Computed values

DFT (PBE) predicts that HfTaAlC [P-3m1] (+1.2% uniaxial strain along [0001]) has a mean density of states in a window of roughly ±0.2 eV centred on E$_F$ of 0.322 states/eV per atom, an E$_{strained}$ − E$_{unstrained}$ of 1.653 meV per atom and a longitudinal stress in uniaxial tension (+) or compression (−) of 2.787 GPa. DFT-LDA gives Ba1 O6 Ru2 Sn1 [P4/mmm, #123] (P = 8 GPa) (remark: doubtful: the k-mesh, or the interpolation on it, may be too coarse) a mean density of states in a window of roughly ±0.2 eV centred on E$_F$ of 0.719 states/eV per atom. DFT (PBEsol) predicts that a 2D slab of Al1 Te4 V1 (biaxial in-plane strain ε = +0.8%) has a mean density of states in a window of roughly ±0.2 eV centred on E$_F$ of 0.577 states/eV per atom, a spin polarization P close to the Fermi level of 44.32 %, a maximum atom-resolved spin moment of 0.952 Bohr magnetons, an E$_{strained}$ − E$_{unstrained}$ of 0.870 meV per atom and a mean in-plane stress (σ$_{xx}$ + σ$_{yy}$)/2 (negative in compression) of 0.567 N/m. revTPSS predicts that Ag1 Co3 Ni4 [P2/m, #10] has a mean density of states in a window of roughly ±0.2 eV centred on E$_F$ of 1.206 states/eV per atom, a spin polarization P close to the Fermi level of -74.71 % and a maximum atom-resolved spin moment of 1.825 Bohr magnetons. optB88-vdW predicts that MoN (molybdenum mononitride) [F-43m, #216] has a mean density of states in a window of roughly ±0.2 eV centred on E$_F$ of 1.074 states/eV per atom and a mean Fermi velocity ⟨v$_F$⟩ of 3.750 10⁵ m/s. vdW-DF-cx gives 1T-platinum diselenide ((0001) plane strained biaxially by -2%) a mean density of states in a window of roughly ±0.2 eV centred on E$_F$ of 0.187 states/eV per atom, an E$_{strained}$ − E$_{unstrained}$ of 8.279 meV per atom and a mean biaxial stress (tension positive) of -3.134 GPa. DFT (PBE) gives Cd4Se3S [Pm-3m] (remark: doubtful) a mean density of states in a window of roughly ±0.2 eV centred on E$_F$ of 0.137 states/eV per atom. DFT (PBE) predicts that Fe2 Ni1 Pt3 [Pmm2, #25] (fixed Mn$_3$Fe$_2$Ni cell) has a mean density of states in a window of roughly ±0.2 eV centred on E$_F$ of 1.065 states/eV per atom, a spin polarization P close to the Fermi level of 26.80 % and a maximum atom-resolved spin moment of 1.960 Bohr magnetons.